DFT results

| compound | symmetry | functional | remark | result |
|---|---|---|---|---|
| As4Pd4Y3 | Immm, no. 71 | DFT-r2SCAN | - | elastic constant (C11) 184 GPa; elastic constant (C12) 109 GPa; elastic constant (C13) 74.8 GPa; elastic constant (C22) 142 GPa; elastic constant (C23) 76.1 GPa; elastic constant (C33) 208 GPa |
| PtSi3As2 | P1 | DFT-r2SCAN | - | elastic constant (C44) 78.8 GPa; elastic constant (C55) 107 GPa; elastic constant (C66) 96.4 GPa; elastic constant (C14) 10.0 GPa; elastic constant (C15) 1.6 GPa; elastic constant (C16) -10.3 GPa |
| MgOSc2Y | P4/mmm, no. 123 | DFT-r2SCAN | - | elastic constant (C11) 134 GPa; elastic constant (C12) 67.4 GPa; elastic constant (C13) 45.3 GPa; elastic constant (C33) 163 GPa; elastic constant (C44) 64.8 GPa; elastic constant (C66) 79.2 GPa |
| Ag2HgGeS4 | Pc | DFT-r2SCAN | - | elastic constant (C46) -0.4 GPa |
| scheelite-type PbWO4 | I41/a | DFT-r2SCAN | - | elastic constant (C16) -13.2 GPa |
| SrMo3(BO3)4 | P1 | r2SCAN+U | - | elastic constant (C45) 13.5 GPa; elastic constant (C46) -1.5 GPa; elastic constant (C56) -4.8 GPa |
| Ga5NbTi6 | Immm, no. 71 | DFT-r2SCAN | elastically unstable | elastic constant (C44) 71.9 GPa; elastic constant (C55) -12.3 GPa; elastic constant (C66) 82.7 GPa |
| AgInSe3Zn | Cm, no. 8 | r2SCAN+rVV10 | - | elastic constant (C44) 20.8 GPa; elastic constant (C55) 17.8 GPa; elastic constant (C66) 11.7 GPa; elastic constant (C15) -1.6 GPa; elastic constant (C25) -5.2 GPa; elastic constant (C35) 7.1 GPa |
| Mg6AuGa2 | P-62m | DFT-r2SCAN | - | elastic constant (C11) 114 GPa; elastic constant (C12) 34.2 GPa; elastic constant (C13) 38.7 GPa; elastic constant (C33) 65.4 GPa; elastic constant (C44) 27.8 GPa |
| Au6CaPd | P4/mmm, no. 123 | DFT-r2SCAN | - | elastic constant (C11) 147 GPa; elastic constant (C12) 94.2 GPa; elastic constant (C13) 115 GPa; elastic constant (C33) 139 GPa; elastic constant (C44) 19.2 GPa; elastic constant (C66) 5.2 GPa |
| ordered Ba0.25Ca0.75F2 | Pm-3m, no. 221 | DFT-r2SCAN | - | elastic constant (C11) 143 GPa; elastic constant (C12) 48.0 GPa; elastic constant (C44) 28.4 GPa |
| Ni2PdRh | P4/mmm, no. 123 | DFT-r2SCAN | - | elastic constant (C11) 353 GPa; elastic constant (C12) 113 GPa; elastic constant (C13) 174 GPa; elastic constant (C33) 283 GPa; elastic constant (C44) 126 GPa; elastic constant (C66) 69.5 GPa |
| ZnNiP2O7 | P-1 | r2SCAN+U | - | elastic constant (C24) 13.0 GPa; elastic constant (C25) -2.3 GPa; elastic constant (C26) 12.9 GPa; elastic constant (C34) 3.1 GPa; elastic constant (C35) -24.0 GPa; elastic constant (C36) 2.7 GPa |
| CaPdPtSi2 | I-4m2, no. 119 | DFT-r2SCAN | - | elastic constant (C11) 190 GPa; elastic constant (C12) 67.2 GPa; elastic constant (C13) 97.6 GPa; elastic constant (C33) 203 GPa; elastic constant (C44) 60.9 GPa; elastic constant (C66) 17.1 GPa |
| ZrNCl | R-3m | r2SCAN+rVV10 | - | elastic constant (C11) 179 GPa; elastic constant (C12) 79.2 GPa; elastic constant (C13) 17.2 GPa; elastic constant (C33) 45.5 GPa; elastic constant (C44) 11.1 GPa; elastic constant (C14) 0.1 GPa |
| La2SbTe | Pmmn, no. 59 | r2SCAN+rVV10 | - | elastic constant (C11) 99.9 GPa; elastic constant (C12) 14.4 GPa; elastic constant (C13) 62.3 GPa; elastic constant (C22) 150 GPa; elastic constant (C23) 14.2 GPa; elastic constant (C33) 97.6 GPa |